First-principles data

| Crystal | Space group | Case | Method | Remark | Result |
|---|---|---|---|---|---|
| ordered InSb$_{0.75}$As$_{0.25}$ | #215 | neutral arsenic vacancy, 32-site supercell | DFT-LDA | doubtful | total spin moment m$_{s}$ of the cell 0.000 μ_B; largest local magnetic moment (spin contribution) 0.000 μ_B |
| ordered KCl$_{0.5}$Br$_{0.5}$ | #166 | selenium on the chlorine site, 14.3% Se substitution | DFT-LDA | - | total spin moment m$_{s}$ of the cell 0.998 μ_B; largest local magnetic moment (spin contribution) 0.474 μ_B |
| Cd5SeTe4 | R3m | Sb substituting for Te (site 4 of 4), 25% Sb | DFT-LDA | doubtful | total spin moment m$_{s}$ of the cell 0.000 μ_B; largest local magnetic moment (spin contribution) 0.000 μ_B |
| ordered GaSe$_{0.5}$S$_{0.5}$ | #156 | iodine on the selenium site (site 1 of 2), substituted fraction x = 1/8 | DFT-LDA | doubtful: the moment doesn't fit the electron count, so bands are partly filled on this k-mesh | total spin moment m$_{s}$ of the cell 0.587 μ_B; largest local magnetic moment (spin contribution) 0.040 μ_B |
| galena (PbS) | - | neutral sulfur vacancy, 32-site supercell | HSE06 hybrid DFT | - | total spin moment m$_{s}$ of the cell 0.000 μ_B; largest local magnetic moment (spin contribution) 0.000 μ_B |
| CuScSe2 | I-42d | Cd substituting for Sc, 12.5% Cd | r2SCAN meta-GGA | - | total spin moment m$_{s}$ of the cell 0.999 μ_B; largest local magnetic moment (spin contribution) 0.122 μ_B |
| K2PdCl4 | P4/mmm | neutral Cl vacancy, 28-atom cell | WC | - | total spin moment m$_{s}$ of the cell 1 μ_B; largest local magnetic moment (spin contribution) 0.644 μ_B |
| YAlO$_{3}$ | #156 | nitrogen on the oxygen site (next to 1 Al), 16.7% N substitution | DFT (PBE) | - | total spin moment m$_{s}$ of the cell 1 μ_B; largest local magnetic moment (spin contribution) 0.644 μ_B |
| Ti$_{2}$PbSrO$_{6}$ | #25 | nitrogen on the oxygen site (site 2 of 4), 8.33% N substitution | r2SCAN meta-GGA | - | total spin moment m$_{s}$ of the cell 1 μ_B |
| ordered Mg$_{0.75}$Zn$_{0.25}$O | #65 | antimony on the magnesium site (site 1 of 2), biaxial ε$_{∥}$ = -1% in (001) ({110} in cubic indices), 8.33% Sb | DFT (PBEsol) | doubtful | total spin moment m$_{s}$ of the cell 0.479 μ_B; largest local magnetic moment (spin contribution) 0.089 μ_B |
| CaCsH$_{3}$ | #166 | neutral hydrogen vacancy, 45-atom supercell, -1% in-plane biaxial strain, (111)-oriented in the ordered crystal's frame | PW91 | doubtful | total spin moment m$_{s}$ of the cell 0.000 μ_B; largest local magnetic moment (spin contribution) 0.000 μ_B |
| triclinic KIO$_{3}$ | - | silicon on the iodine site (site 4 of 4), 25% Si substitution | PBE+D3(BJ) | doubtful | total spin moment m$_{s}$ of the cell 0.000 μ_B; largest local magnetic moment (spin contribution) 0.000 μ_B |
| NbTaMgO$_{6}$ | #113 | neutral magnesium vacancy, 36-site supercell | DFT (PBEsol) | doubtful: the moment doesn't fit the electron count, so bands are partly filled on this k-mesh | total spin moment m$_{s}$ of the cell 0.513 μ_B; largest local magnetic moment (spin contribution) 0.031 μ_B |
| GeBiInTe4 | - | Pb substituting for Bi in a sheet, under +1% of biaxial strain in its plane, 1 in 4 | DFT (PBE) | doubtful | total spin moment m$_{s}$ of the cell 0.318 μ_B; largest local magnetic moment (spin contribution) 0.022 μ_B |
| ordered Mg$_{0.5}$Hg$_{0.5}$Se$_{0.5}$Te$_{0.5}$ | #160 | neutral magnesium-on-tellurium antisite defect, 28-site supercell | HSEsol | doubtful | total spin moment m$_{s}$ of the cell 2 μ_B |
| AlBN$_{2}$ | #160 | germanium on the aluminum site, substituted fraction x = 1/7 | DFT (PBEsol) | doubtful | total spin moment m$_{s}$ of the cell 0.139 μ_B; largest local magnetic moment (spin contribution) 0.006 μ_B |
| LaBa$_{2}$SbO$_{6}$ | #148 | magnesium on the lanthanum site, substituted fraction x = 1/4 | BLYP | doubtful | total spin moment m$_{s}$ of the cell 0.000 μ_B; largest local magnetic moment (spin contribution) 0.000 μ_B |
| ordered W$_{0.5}$Mo$_{0.5}$S$_{2}$ | #187 | neutral molybdenum-on-sulfur antisite defect (next to 3 Mo), 24-site supercell | rev-vdW-DF2 | - | total spin moment m$_{s}$ of the cell 2.003 μ_B; largest local magnetic moment (spin contribution) 1.656 μ_B |
| ordered KCl$_{0.6}$Br$_{0.4}$ | #12 | sulfur on the chlorine site (site 2 of 2), 11.1% S substitution | DFT (PBE) | - | total spin moment m$_{s}$ of the cell 1 μ_B |
| MoO$_{3}$-II | - | fluorine on the oxygen site (site 2 of 3), substituted fraction x = 1/24 | rVV10 | doubtful: the moment doesn't fit the electron count, so bands are partly filled on this k-mesh | total spin moment m$_{s}$ of the cell 0.556 μ_B; largest local magnetic moment (spin contribution) 0.058 μ_B |
| ordered SnS$_{1.25}$Se$_{0.75}$ | #1 | phosphorus on the sulfur site (site 5 of 5), substituted fraction x = 1/10 | vdW-DF-C09 | - | total spin moment m$_{s}$ of the cell 0.998 μ_B; largest local magnetic moment (spin contribution) 0.376 μ_B |
| V$_{2}$Mn$_{2}$O$_{7}$ | #12 | zirconium on the vanadium site, substituted fraction x = 1/6 | DFT (PBEsol) | - | total spin moment m$_{s}$ of the cell 29 μ_B; largest local magnetic moment (spin contribution) 3.610 μ_B |
| InSc$_{2}$YN$_{4}$ | #119 | neutral nitrogen vacancy (next to 1 In, 3 Sc and 2 Y), 32-site supercell | DFT (PBEsol) | doubtful | total spin moment m$_{s}$ of the cell 0.001 μ_B; largest local magnetic moment (spin contribution) 0.000 μ_B |
| Zr$_{3}$N$_{4}$ | #141 | neutral zirconium vacancy (4-fold site), 28-site supercell | DFT (PBE) | doubtful: the moment doesn't fit the electron count, so bands are partly filled on this k-mesh | total spin moment m$_{s}$ of the cell 3.185 μ_B; largest local magnetic moment (spin contribution) 0.432 μ_B |